Calculated properties

[PBEsol+DMFT at 600 K] Mg₃CoO₄ (space group I4/mmm, No. 139), double counting: following, kelvin: 600: magnetic ions' share of the states at the poorer edge of the gap by DMFT, taken as 0 if there is no gap or a wide band sets it = 85 %, mean lasting moment of the Co atoms by DMFT = 2.9 μB
[r²SCAN] KAgAc₂Se₄ (space group R-3m, No. 166): formation energy = -1.74 eV per atom
[r2SCAN+rVV10] AcBiFe₂O₆ (space group R3, No. 146): volume = 12.4 Å³ per atom
[HSE06 under pressure (with r2SCAN's cells and pressures)] Cs₄CdSe₃ (space group P-6, No. 174): least direct HSE06 gap's slope with the logarithm of the volume = -1.91 eV